First-principles data

DFT-r2SCAN predicts that Zn-site Au in wurtzite zinc(II) oxide (in the q = +1 charge state) has an average partial charge from Bader analysis of 2 oxygen atoms 2.0 Å away from the defect center of -1.10 e, an average partial charge from Bader analysis of 2 oxygen atoms 2.1 Å away from the defect center of -1.10 e, a net Bader charge of one oxygen atom located 2.5 Å from the centre of the defect of -1.25 e, an average partial charge from Bader analysis of 4 zinc atoms 3.0 Å away from the defect center of 1.27 e, a net Bader charge of one zinc atom located 3.1 Å from the centre of the defect of 1.27 e and a net Bader charge of one oxygen atom located 3.3 Å from the centre of the defect of -1.27 e. r2SCAN on r2SCAN+rVV10 geometries predicts that a surface O atom (bonded to H and Si, and to Hf of the adsorbate; level with the adsorbate-free surface's top heavy atom) beside the adsorbed product of the step Hf-O-H* + ZnEt2 → Hf-O-ZnEt* + C2H6 (earlier: HfCl4 binds at O-H and loses Cl as HCl, then H2O replaces the grafted group's Cl with OH, releasing HCl (three times)) on α-cristobalite SiO2(101) with 4.9 single silanols per nm² (coverage 0.61 per nm²) (remark: the product may have lower forms) has an initial-state Bader charge of O (no core hole) of -1.47 e and a q_Bader(O) with the core hole (hole charge included) of -0.90 e. DFT-r2SCAN gives an added O atom (bonded to 5 Ti at 2.10 to 2.24 Å; in the electrode's outer plane) at O on N's site (in the electrode's outer plane) in a stack of monoclinic HfO2(010) between TiN(001) electrodes with 3.7 more O per nm² (remark: one small model of the interface) a ground-state atoms-in-molecules (AIM) charge on O of -1.38 e. r2SCAN on r2SCAN+rVV10 geometries predicts that an O atom (in C3H5O2; bonded to C, and to Hf of the surface; one of 2 alike) of reacted EtCOOH (split into C3H5O2 (on Hf) and H (on O)) on hydroxylated monoclinic HfO2(-111), with 2.3 terminal OH and 2.3 bridging OH per nm² (coverage 0.76 per nm²) (remark: other products may be lower) has an initial-state Bader charge of O (no core hole) of -1.25 e, a q_Bader(O) with the core hole (hole charge included) of -0.73 e, a screening electrons gained by the adsorbate with the core hole (Bader count, which overstates charge transfer) of 0.19 and a spread of initial-state O 1s binding-energy shifts over like sites (maximum minus minimum) of 0.09 eV. DFT-r2SCAN predicts that O-site As in α-aluminium oxide [R3̄c] (in the q = +1 charge state) has a net Bader charge of one oxygen atom located 4.4 Å from the centre of the defect of -1.69 e. DFT-r2SCAN predicts that Mg on Ga's site next to interstitial Ga in beta-Ga2O3 [C2/m] (charge +2, on the Ga site with 4 O at 1.84 to 1.87 Å and the Ga site with 6 O at 1.94 to 2.07 Å, atom: O with 3 Ga at 1.88 to 2.03 Å and 1 Mg at 1.98 Å, 2.0 Å from the defect) has a ground-state partial charge on oxygen from Bader analysis of -1.36 e and an O Bader charge variation ΔQ with respect to the perfect lattice of -0.05 e. r2SCAN on r2SCAN+rVV10 geometries gives an O atom (in MoO2; bonded to Mo, and to Ti of the surface) of the adsorbed product of the step MoO2Cl* → MoO2* + Cl* (earlier: MoO2Cl2 dissociates at its bond to Cl) on bare anatase-phase TiO₂ (101) substrate (adsorption density 0.86 nm⁻²) (remark: the product may have lower forms) an initial-state Bader charge of O (no core hole) of -1.01 e, a q_Bader(O) with the core hole (hole charge included) of -0.66 e and a screening electrons gained by the adsorbate with the core hole (Bader count, which overstates charge transfer) of 0.46. DFT-r2SCAN gives the C–vacancy complex (C(O)–V(O)) in bixbyite indium sesquioxide [Ia3̄] (in the q = 0 charge state) a net Bader charge of one oxygen atom located 4.4 Å from the centre of the defect of -1.28 e. r2SCAN on r2SCAN+rVV10 geometries gives an O atom (bonded to 3 Ru of the surface) of adsorbed atomic O on adsorbate-free Ru(0001) (adsorption density 0.99 nm⁻²) an initial-state Bader charge of O (no core hole) of -0.86 e, a q_Bader(O) with the core hole (hole charge included) of -0.64 e and a screening electrons gained by the adsorbate with the core hole (Bader count, which overstates charge transfer) of 0.79. r2SCAN on r2SCAN+rVV10 geometries predicts that an O atom (bonded to 3 Mo of the surface) of the adsorbed product of the step OMe* → O* + CH3* (earlier: OMe is adsorbed alone) on adsorbate-free Mo(110) (adsorption density 0.89 nm⁻²) (remark: the product may have lower forms) has an initial-state Bader charge of O (no core hole) of -1.12 e, a q_Bader(O) with the core hole (hole charge included) of -0.77 e and a screening electrons gained by the adsorbate with the core hole (Bader count, which overstates charge transfer) of 0.66. r2SCAN on r2SCAN+rVV10 geometries predicts that an O atom (bonded to N and Si of the surface) of adsorbed atomic O on amorphous Si₃N₄ (NH₂: 4.3 nm⁻², NH: 4.3 nm⁻²) (adsorption density 0.86 nm⁻²) (remark: one small patch, and a learned potential made the glass; the surface is metastable, as it has a lower form; a bond of the surface opens; less sure, as electrons probably drifted into a level that the hole pulls down) has a q_Bader(O) with the core hole (hole charge included) of -0.60 e and a screening electrons gained by the adsorbate with the core hole (Bader count, which overstates charge transfer) of 0.56. r2SCAN on r2SCAN+rVV10 geometries gives an O atom (bonded to C; one of 3 alike) of intact adsorbed Mo(CO)6 on adsorbate-free Co(0001) (adsorption density 1.19 nm⁻²) (remark: at best metastable, as a reacted form is lower; a charge-transfer final state, so the main line may lie higher) a q_Bader(O) with the core hole (hole charge included) of -0.72 e and a screening electrons gained by the adsorbate with the core hole (Bader count, which overstates charge transfer) of 0.88. r2SCAN on r2SCAN+rVV10 geometries predicts that a surface O atom (bonded to Zn and Ga, and to Si of the adsorbate; 0.4 Å below the adsorbate-free surface's top heavy atom) beside reacted SiH(NMe2)3 (split into C6H18N3Si (on O) and H (on Ga)) on amorphous InGaZnO4 with 6.9 OH per nm² (coverage 0.86 per nm²) (remark: one small patch, and a learned potential made the glass; the surface is metastable, as it has a lower form; other products may be lower) has an initial-state Bader charge of O (no core hole) of -1.48 e and a q_Bader(O) with the core hole (hole charge included) of -0.88 e. DFT-r2SCAN predicts that Ge-site B in alpha-quartz germanium oxide [P3₁21] (in the q = -1 charge state) has a net Bader charge of one oxygen atom located 3.9 Å from the centre of the defect of -1.26 e. DFT-r2SCAN predicts that an oxygen divacancy (V(O)–V(O)) in cuprite (dicopper oxide) (charge 0, atom: O with 4 Cu at 1.86 to 1.96 Å, 3.4 Å from the defect) (remark: the vacancy's electrons may be shared out unevenly) has a ground-state partial charge on oxygen from Bader analysis of -1.11 e and an O Bader charge variation ΔQ with respect to the perfect lattice of -0.01 e. r2SCAN on r2SCAN+rVV10 geometries gives an O atom (bonded to C, and to Ti of the surface) of intact adsorbed butanal on clean (100)-oriented TiN surface (adsorption density 0.86 nm⁻²) an initial-state Bader charge of O (no core hole) of -1.10 e, a q_Bader(O) with the core hole (hole charge included) of -0.71 e and a screening electrons gained by the adsorbate with the core hole (Bader count, which overstates charge transfer) of 0.62.